{"compound": "W impurity at the bcc-Mo Σ13(431)[-111] STGB", "system": "1 solute atom per 1.01 nm²", "method": "RPBE", "remark": "the same calculation in r2SCAN missed its lab check", "solute segregation energy to the lowest-energy site from a substitutional site in bulk Mo (negative if bound) [eV]": 0.02}